1. S₂Sc₂Se (#71): DFT-r2SCAN κL along a at 300 K (BTE, r2SCAN) 12.58 W/m-K, lattice thermal cond. κ_latt ∥ b (T = 300 K, r2SCAN, Boltzmann eq.) 9.76 W/m-K, phonon thermal conductivity along the c axis at 300 K from r2SCAN Boltzmann transport calculations 7.47 W/m-K, Λ at κ_cum/κL = 0.5 (r2SCAN phonon BTE, 300 K) 36.5 nm, mean κ_lat at 300 K with no phonon–isotope scattering (r2SCAN phonon BTE) 10.09 W/m-K, Γ_4ph/Γ_total of heat-carrying phonons at 300 K (r2SCAN, BTE) 13.7 %
2. BaCdRh (#12): DFT-r2SCAN room-temperature resistivity 53 uOhm cm
3. antiperovskite Fe₃NRh (#221), wavelength: 5000, thickness: 10: r2SCAN, from the optical spectrum plasma frequency of the conduction electrons 3.29 eV
4. pyrochlore Hf₂O₇Y₂ (#227), element: O, hole: whole: r2SCAN, with a whole hole energy of the first inflection in the oxygen K-edge XANES in the full core-hole (FCH) approximation 531.2 eV, position of the first O K-edge XANES peak (full core hole) 533.1 eV, absorption cross-section at the first O K-edge peak with a full core hole 1.007 Mb, energy of the strongest O K-edge peak (full core hole) 538.3 eV
5. Mg2InSbO6 (R3): DFT-HSE06 calculated minimum vertical gap between the valence and conduction bands 4.26 eV, bandgap calculated with spin–orbit coupling (SOC) 4.16 eV, theoretical density 5.64 g/cm³, energy above the convex hull of competing phases 7 meV/atom [measured: Mg2InSbO6 (rhombohedral Mg3TeO6 type, R-3): density = 5.43 g/cm³ (X-ray density)]
6. C₄HfTa₃ (#65): DFT-r2SCAN modulus of rigidity 228 GPa, tensile modulus 551 GPa
7. N₄ScTi₃ (#221): DFT-r2SCAN net magnetization 0.0 μB per atom
8. (131)-oriented CaGe₂Pd surface (#63): DFT-r2SCAN vacuum work function 4.0 eV
9. Sn₂Te₃Tl (#71): r2SCAN+rVV10 atomic volume 32 Å³ per atom
10. Cu₅Sn₂Te₇ (#5): r2SCAN+rVV10 net magnetization 0.0 μB per atom
11. Ti3Sn7O20 (Cmmm): DFT-r2SCAN theoretical density 6.18 g/cm³, energy above the convex hull of competing phases 30 meV/atom, cohesive energy per atom 5.37 eV/atom
12. BiGdTe₃ (#160): DFT-r2SCAN theoretical density 6.88 g/cm³, energy above the convex hull of competing phases 31 meV/atom, cohesive energy per atom 3.55 eV/atom
13. La₂NiSi (#38): phonons alone in r2SCAN, at 300 K electron mean free path λ at 300 K (r2SCAN, with any SOC correction) 3.0 nm, intrinsic (phonon-limited) resistivity ρ at 300 K 240.00 uOhm cm
14. P₃SbSn₂Zn₂ (#5): DFT-r2SCAN (remark: without LO-TO splitting) ω_max(Γ) 334 cm⁻¹
15. In₂O₆SnZn (#146): r2SCAN+rVV10 theoretical density 7.08 g/cm³, energy above the convex hull of competing phases 33 meV/atom, cohesive energy per atom 4.56 eV/atom
16. SSe₂TeZn₄ (#121): r2SCAN+rVV10 modulus of rigidity 30 GPa, tensile modulus 78 GPa
17. N₄Sc₃Ti (#65): DFT-PBEsol bulk modulus K 235 GPa
18. HfZr2N4 (Pnma): DFT-r2SCAN calculated Kane energy at the minimum direct band gap 0.00 eV
19. Ca₃Ga₂O₆ (#139): DFT-HSE06 atomic volume 12 Å³ per atom
20. (113)-oriented Nd₂NiO₄ surface (#138): DFT-r2SCAN surface formation energy 1.2 J m⁻²
21. Nb2Te (C2/m): r2SCAN, from the optical spectrum plasma frequency of the conduction electrons 2.41 eV
22. (110)-oriented Ba₂CaO₁₅Sr₂Ti₅ surface (#6): DFT-r2SCAN surface formation energy 1.1 J m⁻²
23. BCoMn (#69): DFT-r2SCAN net magnetization 0.6 μB per atom
24. (210)-oriented Mo₄Si₃V surface (#140): DFT-r2SCAN surface formation energy 2.6 J m⁻²
25. Sr₄Te₃ (#166): optB86b-vdW theoretical density 4.33 g/cm³, energy above the convex hull of competing phases 60 meV/atom, electronic DOS g(EF) 0.22 per eV per atom
26. Ca₂IP (#166): a model fitted to full electron-phonon transport (PBEsol, on bands fitted to HSE06's) (remark: not converged) optimized power factor S²σ for electron doping (directional mean, model calibrated on full matrix elements) 9.0 μW/(cm K²)
27. Bi₂O₉Sc₄ (#1): r2SCANh calculated minimum vertical gap between the valence and conduction bands 3.76 eV, bandgap calculated with spin–orbit coupling (SOC) 3.40 eV, theoretical density 5.70 g/cm³, energy above the convex hull of competing phases 126 meV/atom
28. AgAlCdTe₃ (#21), wavelength: 355, thickness: 2000, diameter: 50, bias: 3, gap: HSE06, bands: semilocal: HSE06, with r2SCAN's spin-orbit correction calculated photodiode band gap 1.41 eV
29. (110)-oriented O₄SbV surface (#60): r2SCAN+rVV10 IP 6.9 eV
30. NaS₂Sb (#12): DFT-HSE06 ω_max(Γ) in HSE06 without LO-TO splitting 334 cm⁻¹
31. scheelite-type DyNbO₄: DFT-r2SCAN formation enthalpy -3.5 eV/atom
32. defect chalcopyrite ZnGa2Te4 (I-4): r2SCANh net magnetization 0.0 μB per atom